Simulation summary

Pca2₁ ZrO2 with 6.25% Gd on cation sites, compensated by vacancies on 1.56% of O sites, (111) film at -2% biaxial strain, one quasi-random Zr30Gd2O63 cell by r²SCAN+rVV10 (remark: the polar phase is strongly distorted) -> effective coordination number of gadolinium 7.5, mean bond length around Gd 2.344 Å, effective coordination number of zirconium 6.6, mean bond length around Zr 2.136 Å, effective coordination number of oxygen 3.4, mean bond length around O 2.145 Å
the reaction C2H2* + O* → CHC* + OH* on Cu(111) by RPBE//rev-vdW-DF2 -> transition-state energy relative to the separately adsorbed reactants 1.14 eV
α-quartz SiO2(0001) with 9.7 geminal silanols per nm², etch step (*O)2SiF2 + H2(g) → (*O)SiHF2 + *OH (H2 breaking the Si-O back bond), 1.44 nm² cell by HSE06-D3(BJ)//r²SCAN+rVV10 with a CCSD(T) cluster correction (remark: r2SCAN+rVV10 missed its lab check on barriers; a higher saddle may lie on the way; a lower path may exist) -> forward barrier from the adsorbed state 2.79 eV, transition state energy ETS referenced to the free reactants 2.70 eV, backward barrier 1.60 eV
stepped (0001) surface of 4H-SiC (bilayer step height), all other surface sites capped by H, reaction C3H8(g) → CH(CH3)2* + H* (dissociative adsorption; CH(CH3)2 goes to the Si atom and H to the C atom) at an atom of a step's edge and a top atom bonded to it (bare C and bare Si), 2.62 nm² cell by rev-vdW-DF2//r²SCAN+rVV10 (remark: not checked against measurements) -> adsorption energy before reaction, E(adsorbed) − E(separated) -0.39 eV, ΔE_rxn from the separated reactants to the product -2.57 eV
Si–Ge bond cleavage in Si(GeH3)2(OH)-GeH3 (a cluster model of SiGe) by F⁻ in aqueous solution, 3 further explicit waters, etchant at 1 mol/L, associative path by ωB97M-V/C-PCM//B3LYP-D4 (remark: this method missed its lab check) -> reactant-complex free energy at 25 °C, referenced to the free reactants 22.4 kJ/mol, ΔG_TS1 relative to the sum of the isolated reactants (Si–F bond making, T = 25 °C) 35.1 kJ/mol, free energy of intermediate 1 (adduct) at 25 °C with respect to the separated reactants 19.8 kJ/mol, relative free energy of the bond-cleaved second intermediate bearing a new group on its center (25 °C, sum of isolated reactants set to zero) 27.7 kJ/mol, G_rel of the 3rd TS (H transfer, T = 25 °C, zero at separated reactants) 32.1 kJ/mol, product-complex free energy at 25 °C, referenced to the free reactants -43.5 kJ/mol
amorphous HfO2 surface bearing 6.7 OH groups per nm², reaction O-H* + HfCl4 → O-HfCl3* + HCl, 1.19 nm² cell by HSE06-D3(BJ)//r²SCAN+rVV10 (remark: not checked against measurements; one patch of a glass that a learned potential made) -> ΔE_rxn (separated reactants → adsorbed products) -1.89 eV, ΔE, separated reactants → separated products -1.65 eV, by-product desorption energy 0.24 eV
gas-phase reaction PH → P + H by ωB97M-V//PBE0-D3(BJ) -> ΔH_diss(298 K) of the bond 305.5 kJ/mol, ΔrG (298 K, 1 bar) 281 kJ/mol, ΔrG (500 K, 1 bar) 264 kJ/mol, ΔrG (700 K, 1 bar) 246 kJ/mol
AuCu3-type LuGa3, r2SCAN structure by r²SCAN + Boltzmann transport with a constant mean free path (remark: not checked against measurements) -> transverse orbital magnetoresistance ratio averaged over three axes for field times mean free path of 100 T nm 1.5 %, transverse orbital magnetoresistance ratio averaged over three axes for field times mean free path of 1000 T nm 37 %, orbital LMR at B × MFP = 100 T nm (mean of three axes) 1.1 %, orbital LMR at B × MFP = 1000 T nm (mean of three axes) 23 %